With RPBE, we obtain for Zr6Si2O15 in Cm (compare: elements) an E_g (RPBE) of 2.19 eV.